Computed values

We ran HSE06 hybrid DFT on TiNb2CN2 in I4/mmm and found that its ΔEf is -1.15 eV per atom.

We ran r2SCAN+SOC on tetragonal W3Mo3Nb4Ta2 in No. 139 and found that its ΔEf is -0.10 eV per atom.

When monoclinic Ag2H6As2IBr in No. 6 is calculated with r2SCAN meta-GGA, the ΔEf is -0.13 eV per atom.

When Sc4BiAs2Te in Cmmm is calculated with MS1, the ΔEf is -1.15 eV per atom.

When tetragonal Li2MgSiTe4 in No. 121 is calculated with OFR2, the ΔEf is -0.65 eV per atom.

When cubic PbSnBa2O6 in No. 225 is calculated with rev-vdW-DF2, the ΔEf is -2.19 eV per atom.

We ran MACE-MPA-0 (machine-learned potential) on alpha-hexacelsian (Al2BaSi2O8) and found that its ΔEf is -3.19 eV per atom. In experiments on Al2BaSi2O8 (phase not stated), the formation enthalpy is -4222.1 kJ/mol (298 K).

When tetragonal CuLaMg in No. 129 is calculated with optB88-vdW, the ΔEf is -0.17 eV per atom.

When monoclinic GaInLu4N6 in No. 10 is calculated with PET-OMat-S (machine-learned potential), the ΔEf is -1.23 eV per atom.

We ran DFT-LDA on tetragonal ZnCdMg2Te4 in No. 82 (remark: doubtful: it includes the strain energy of another functional's geometry) and found that its ΔEf is -0.58 eV per atom.

We ran MS-PBEl on hexagonal ZrBaAs2 in No. 194 and found that its ΔEf is -1.16 eV per atom.

We ran optPBE-vdW on rhombohedral KHSe in No. 160 and found that its ΔEf is -0.74 eV per atom. When KHSe (R-3m) is measured, the formation enthalpy is -35.9 kcal/mol (298 K).

We ran BEEF-vdW on tetragonal Sc2P in No. 129 and found that its ΔEf is -1.03 eV per atom.

We ran r2SCAN meta-GGA on tetragonal ZnZr5 in No. 123 and found that its ΔEf is -0.07 eV per atom.

We ran r2SCAN meta-GGA on tetragonal Mg4CsAs3 in No. 123 and found that its ΔEf is -0.83 eV per atom.

We ran WC on trigonal Si3GeSn2 in No. 156 and found that its ΔEf is 0.12 eV per atom.